Simulation summary

PBEsol predicts that the monoclinic Sc5GaN6(010) surface in C2/m (thickness t = 14.1 Å) has a surface energy of 2.79 J/m².
r2SCAN+D3(BJ) gives the point defect Hf(Ca) in cubic BaCaZnIn in F-43m (substituted fraction x = 1/8) (remark: doubtful) a substitution energy E_sub of 1.45 eV.
AM05 gives a neutral In-on-Ir antisite in IrCuIn4 in Fmmm (24-atom cell, from the pure elements) (remark: doubtful: it includes the strain energy of another functional's geometry) a defect formation enthalpy ΔHf of 1.07 eV.
r²SCAN gives rhombohedral BaSrBiAt in R3m an electron band mass of 0.18 mₑ.
PBEsol predicts that the point defect W(Ta) (q = 0) (site 2 of 3) in tetragonal Ta5W3 in P4/mmm (supercell of 32 atoms) has a mean density of states in a window of roughly ±0.4 eV centred on EF of 0.845 states/eV per atom.
HSE06 gives the point defect Se(Sb) (site 1 of 8) in monoclinic In3Ga4AlSb8 in Pm (substituted fraction x = 1/16) a computed HOMO-LUMO gap of 0.000 eV.
EV93 gives the (101) surface of AgCuGa4 in P4/mmm (3.4 Å film) (remark: doubtful) a mean density of states in a window of roughly ±0.2 eV centred on EF of 0.453 states/eV per atom.
r²SCAN predicts that the point defect V(Ta) (q = 0) (site 3 of 3) in triclinic Hf3Ta3NbC7 in P1 (supercell of 28 atoms) has a mean density of states in a window of roughly ±0.4 eV centred on EF of 0.207 states/eV per atom.
HSE06 gives a 2D sheet of orthorhombic MgTeMoO6 in P2_12_12 (N = 2 layers) a computed lowest direct band-gap energy E_dir of 4.368 eV and an orientationally averaged effective hole mass (harmonic average) of 2.957 mₑ.
PBEsol predicts that the point defect Zn(Co) in trigonal Co2AlSi2 in P-3m1 (substituted fraction x = 1/12) has a mean density of states in a window of roughly ±0.4 eV centred on EF of 0.253 states/eV per atom.
HISS+SOC gives the monoclinic La2AgP2O(110) surface in C2/m (thickness t = 12.1 Å) a computed energy band gap of 1.33 eV.
v2-sregTM gives the orthorhombic Sr3SSe2(010) surface in Immm (thickness t = 12.3 Å) an E_vac − E_VBM of 4.66 eV.
HSE06 gives the point defect V(O) (q = 0) in trigonal CaRu2O6 in P-31m (supercell of 27 atoms) a net μ_spin per cell of 6 Bohr magnetons and a largest single-site spin moment (m_max) of 1.764 Bohr magnetons.
r²SCAN predicts that the tetragonal Zr4GeSi(101) surface in P4/mcc (thickness t = 6.2 Å) has a surface energy of 2.02 J/m².
r²SCAN gives the monoclinic WTaAs3(100) surface in C2/m (thickness t = 11.0 Å) a mean nearest-neighbor separation of 2.533 angstrom, an extent of the slab's atomic coordinates along the surface normal of 9.147 angstrom and a minimum interatomic distance of 2.476 angstrom.
r2SCAN+SOC predicts that the orthorhombic CaMgIn(001) surface in Pnma (thickness t = 8.7 Å) has a work function Φ of 3.14 eV.